{"formula": "α-cristobalite SiO2(101) surface with 4.9 single silanol groups per nm²", "case": "band of the O-H stretch of OH bonded to Si (one mode per cell) at the reacting site after the step O-HfCl3* + N2H4 → O-HfCl2(NHNH2)* + HCl (earlier: HfCl4 binds at O-H and loses Cl as HCl), simulation cell of 1.6 nm²", "xc": "GGA-PBEsol", "remark": "the product may have lower forms", "mean bond distance of the stretching bonds [angstrom]": 0.976}
{"formula": "β-Si3N4(0001) with 6.0 NH2 and 6.0 NH per nm²", "case": "band of the antisymmetric N-H stretch of hydrogen-bonded NH2 bonded to Si (one mode per cell) at the reacting site before the step N-MoF5* + NH3 → N-MoF4(NH2)* + HF (earlier: MoF6 binds at N-H and loses F as HF; one surface proton had also moved), 1.5 nm² cell", "xc": "r²SCAN+rVV10", "mean bond distance of the stretching bonds [angstrom]": 1.013, "bond-projected interatomic force constant in Cartesian coordinates [eV/Å²]": 41.2, "length of the H···N hydrogen bond [angstrom]": 2.18}
{"formula": "Si(111)–OH at 100% coverage of the Si atop sites", "case": "band of the Si-O stretch of OH bonded to Si (mixed with the motion of the slab's own bonds; one mode per cell), simulation cell of 1.2 nm²", "xc": "GGA-PBEsol", "remark": "an idealized termination", "mean bond distance of the stretching bonds [angstrom]": 1.680}
{"formula": "AlN(10-10), with one NH2 on each top Al and one H on each top N", "case": "band of the symmetric C-H stretch of CH3 bonded to C (3 modes per cell) at the reacting site after the step N-H* + Hf(NEtMe)4 → N-Hf(NEtMe)3* + HNEtMe, 0.9 nm² cell", "xc": "r²SCAN+rVV10", "remark": "the product may have lower forms", "mean bond distance of the stretching bonds [angstrom]": 1.094}
{"formula": "GaN(10-10) passivated with one NH2 group on every outermost Ga and one H atom on every outermost N", "case": "band of the antisymmetric Ga-N stretch of NH bonded to three Ga (mixed with the skeletal bend at NH bonded to three Ga; skeletal bend at Ga bonded to four N; 11 modes per cell), simulation cell of 1.0 nm²", "xc": "GGA-PBEsol", "mean bond distance of the stretching bonds [angstrom]": 1.949}
{"formula": "clean Ru(0001) surface", "case": "band of the antisymmetric C-H stretch of CH2 bonded to C and S (mixed with the antisymmetric C-H stretch of CH3 bonded to C; one mode per cell) at the reacting site after the step EtSH → SEt* + H* (EtSH dissociates at a bond to H), simulation cell of 1.0 nm²", "xc": "r²SCAN+rVV10", "remark": "the product may have lower forms", "mean bond distance of the stretching bonds [angstrom]": 1.093, "bond-projected interatomic force constant in Cartesian coordinates [eV/Å²]": 30.4, "band composition (share of the assigned motion) [%]": 66}
{"formula": "chlorinated α-Al2O3(0001), with 5.1 terminal Cl and 5.1 bridging OH per nm²", "case": "band of the antisymmetric Al-O stretch of OH bonded to three Al (mixed with the skeletal bend at OH bonded to three Al; motion of the slab's own bonds; 7 modes per cell), simulation cell of 1.4 nm²", "xc": "rev-vdW-DF2", "mean bond distance of the stretching bonds [angstrom]": 1.854}
{"formula": "otherwise H-saturated Ge(110) surface", "case": "band of the Ge-H stretch of GeH bonded to three Ge (one mode per cell) at the reacting site before the step PH3(g) → PH2* + H* (at two bonded surface atoms (bare Ge and bare Ge)), simulation cell of 1.4 nm²", "xc": "rev-vdW-DF2", "mean bond distance of the stretching bonds [angstrom]": 1.566}
{"formula": "OH-covered monoclinic HfO2(-111) (2.3 terminal OH nm⁻², 2.3 bridging OH nm⁻²)", "case": "band of the O-H stretch of hydrogen-bonded OH bonded to two Hf (3 modes per cell) at the reacting site before the step O-H* + HfI4 → O-HfI3* + HI, simulation cell of 1.3 nm²", "xc": "GGA-PBEsol", "mean bond distance of the stretching bonds [angstrom]": 1.030}
{"formula": "H-passivated Si0.5Ge0.5(100)-2×1 surface with one H atom per dimer atom", "case": "band of the antisymmetric C-H stretch of CH3 bonded to N (the lower in wavenumber of 2 such; 9 modes per cell) at the reacting site after the step Si-H* + Hf(NMe2)4 → Si-Hf(NMe2)3* + HNMe2, simulation cell of 1.2 nm²", "xc": "rev-vdW-DF2", "remark": "one random arrangement of the alloy; the product may have lower forms", "mean bond distance of the stretching bonds [angstrom]": 1.110}